At the r2SCAN+U level, K<sub>3</sub>V<sub>3</sub>O<sub>8</sub> (P-3m1) shows a net magnetic moment μ of 0.00 Bohr magnetons per atom.